{"formula": "Pt2ZnGe2 (0001) surface", "sg": "P-3m1", "case": "10.3 Å thick film", "xc": "LDA", "work function [eV]": 4.94}
{"formula": "Fe4IrAl5", "sg": "P4/mmm", "case": "(110) surface, 8.2 Å film", "xc": "GGA-PBEsol", "work function [eV]": 4.73}
{"formula": "La2Zr3Zn2", "sg": "R3m", "case": "(11-20) surface, 7.6 Å film", "xc": "GGA-PBEsol", "work function [eV]": 3.38}
{"formula": "VIr8 (110) surface", "sg": "I4/mmm", "case": "11.4 Å thick film", "xc": "r²SCAN+SOC", "work function [eV]": 5.33}
{"formula": "Sr2Pt4Si3", "sg": "I-4m2", "case": "(100) surface, 6.2 Å film", "xc": "GGA-PBEsol", "work function [eV]": 3.85}
{"formula": "SrRuGe3", "sg": "P63/mmc", "case": "(11-20) surface, 6.1 Å film", "xc": "GGA-PBEsol", "work function [eV]": 4.23}
{"formula": "NbRhAu (110) surface", "sg": "I4mm", "case": "7.1 Å thick film", "xc": "LDA", "work function [eV]": 5.11}
{"formula": "LaY2In (100) surface", "sg": "I-4m2", "case": "9.5 Å thick film", "xc": "r²SCAN+SOC", "work function [eV]": 3.06}
{"formula": "LaTi2Ga4 (101) surface", "sg": "I4/mmm", "case": "12.7 Å thick film", "xc": "r²SCAN", "work function [eV]": 4.39}
{"formula": "YbAl3", "case": "slab cut parallel to the (311) plane, film thickness ~8 Å", "xc": "r²SCAN", "work function [eV]": 3.47}
{"formula": "NbAu4", "case": "(0001) film, about 12 Å thick ({111} on the underlying cubic axes)", "xc": "GGA-PBEsol", "work function [eV]": 5.08}
{"formula": "SnAu (110) surface", "sg": "Pm-3m", "case": "12.3 Å thick film", "xc": "MS0", "work function [eV]": 4.36}
{"formula": "MgSc2In (110) surface", "sg": "Pmmm", "case": "10.3 Å thick film", "xc": "r²SCAN+SOC", "work function [eV]": 3.89}
{"formula": "Pd8AuIn2 (001) surface", "sg": "C2/m", "case": "12.1 Å thick film", "xc": "HSE06", "work function [eV]": 4.40}
{"formula": "FeIrB", "case": "(100) film, about 8 Å thick (on the ordered crystal's own axes), with Co for the outermost Fe", "xc": "r²SCAN", "work function [eV]": 4.98}
{"formula": "Y5PdIn4 (101) surface", "sg": "P4/mmm", "case": "10.3 Å thick film", "xc": "GGA-PBEsol", "work function [eV]": 3.59}
{"formula": "TaCo6Ge6 (10-11) surface", "sg": "P6/mmm", "case": "7.5 Å thick film", "xc": "HSE06", "work function [eV]": 4.95}
{"formula": "Ba2SnBi2", "sg": "Immm", "case": "(001) surface, 5.1 Å film", "xc": "r²SCAN+SOC", "work function [eV]": 1.90}
{"formula": "Sc3Se2S2", "sg": "C2/m", "case": "(001) surface, 19.1 Å film", "xc": "r²SCAN", "work function [eV]": 4.27}
{"formula": "Ca4In2O (001) surface", "sg": "I41/amd", "case": "20.5 Å thick film", "xc": "HISS", "work function [eV]": 3.26}
{"formula": "Zr3Mn2Zn (110) surface", "sg": "P4/mmm", "case": "9.0 Å thick film", "xc": "LDA", "work function [eV]": 4.36}
{"formula": "VCr3 (001) surface", "sg": "Cmcm", "case": "4.0 Å thick film", "xc": "GGA-PBEsol", "work function [eV]": 4.70}
{"formula": "Fr3As", "sg": "P63/mmc", "case": "(0001) surface, 17.0 Å film", "xc": "r²SCAN", "remark": "doubtful", "work function [eV]": 1.60}
{"formula": "AuAg2SiSe4", "sg": "I-42m", "case": "(100) surface, 14.4 Å film", "xc": "BEEF-vdW", "work function [eV]": 5.92}